DFT results

* Cs3HF2 (P-3m1): PET-MAD-S 1.6 (machine-learned potential) wavenumber of the lowest-lying optical phonon at the Brillouin zone centre (negative if imaginary) 40.86 cm-1
* Mg2AuCu3 intermetallic (R-3m): WC density of states N(E) averaged over approximately EF ± 0.2 eV 0.434 states/eV per atom
* ordered Sc0.5Al0.5N (I41/amd), +1.5% biaxial strain in the (001) plane, other dimensions held: r2SCAN E_strain 6.269 meV/atom, direction-averaged in-plane stress σip (positive for tension) 6.820 GPa
* RuPdNi2Ge2 (P4mm): r2SCAN+rVV10 formation energy from the elements -0.29 eV per atom
* TiCoAl2 intermetallic (P4/mmm): PBEsol (remark: without LO-TO splitting) ω_max(Γ) 362 cm-1
* Cd3Sc3Sb3SeS2 (Cm): PBE0 calculated minimum direct band gap 2.001 eV
* Ca2HgZnSe4 (R3m): LDA CBM effective mass 0.12 m_e
* AgScSiSe4 (I-4): PBEsol ε(0) 10.9
* cobalt platinum palladium silicide Co2PtPdSi2 (P4mm), +2.25% uniaxial strain along [110], other dimensions held: PET-OMat-S (machine-learned potential) E_strain 5.384 meV/atom, uniaxial stress (+ tensile, − compressive) 5.795 GPa
* beryllium copper aluminum telluride Be2CuAlTe4 (I-42m): PET-OMat-S (machine-learned potential) volume 25.3 Å³/atom
* Li4Cl3Br (Pm-3m), +2.4% biaxial strain in the (001) plane, other dimensions held: PBEsol (remark: without LO-TO splitting) ω_max(Γ) 305 cm-1
* L12 Mn3Ge: PBEsol net spin moment 1.25 μ_B/atom [lab value: Mn3Ge (D0_22, I4/mmm): saturation moment per atom 0.23 μB (298 K, composition Mn3.4Ge)]